At the r2SCAN+U level, FeTi2O6 in P42/mnm shows a V/N of 10 Å³ per atom.
According to r2SCAN meta-GGA, Zn3Ta2O8 in C2/c has a mass density of 7.16 g/cm3, an E_hull (compound itself excluded from the hull) of -1 meV/atom and an E_coh of 5.75 eV per atom.
According to r2SCAN+DMFT at 600 K with a fixed double counting, paramagnetic, Ti8AlC4 in I4/m has a paramagnetic DMFT band gap of 0.0 eV, a DMFT mass renormalization of 1.13, a maximum instantaneous local moment along a single axis (DMFT) of 1.56 Bohr magnetons and a largest long-time local moment (z component, paramagnetic DMFT) of 0.08 Bohr magnetons.
At the GGA-PBEsol level, La2PtGe2 in I4_1/amd shows a computed energy band gap of 0.0 eV.
According to r2SCAN meta-GGA, SrGa2GeSiO8 in P2_1/c has a bulk modulus of 74 GPa.
According to r2SCAN meta-GGA, MgVCrCuZnSn in C2/m has a mass density of 6.45 g/cm3, an E_hull (compound itself excluded from the hull) of 71 meV/atom, an E_coh of 3.17 eV per atom and a density of states at the Fermi level of 0.24 per eV per atom.
According to r2SCAN meta-GGA, a (210)-oriented surface of AgInS2 (AIS) in Fd-3m has a surface energy per unit area of 0.4 J m-2.
At the r2SCAN+U level, LuMnBO5 in P21/c shows a V/N of 10 Å³ per atom.
According to r2SCAN meta-GGA, YHf3N3 in P2/m has an enthalpy of formation of -1.7 eV per atom.
According to r2SCAN meta-GGA, Au2Ge in Pmma (no spin) has an enthalpy of formation of 0.0 eV per atom.
At the r2SCAN meta-GGA level, a (310)-oriented surface of SrNi5 in Cmcm shows a surface energy per unit area of 1.4 J m-2.
Experiment gives AlPO4 (phase not stated) a bulk modulus of 36 GPa. According to r2SCAN meta-GGA, AlPO4 (aluminium phosphate) in R3m has a bulk modulus of 55 GPa.